First-principles data

glassy InGaZnO4, O atom (bonded to 2 In and 1 Ga; 3.07 Å from the defect) at an O vacancy (charge +2; the missing O was bonded to 2 In, 1 Ga and 1 Zn; nearest metals Zn at 2.5 Å, In at 2.5 Å, Ga at 2.7 Å, In at 2.8 Å and Zn at 3.1 Å) / HSE06 on r2SCAN geometries (remark: such values missed their lab check; a learned potential made the glass) / ¹⁷O quadrupole coupling constant (C_Q): 6.37 MHz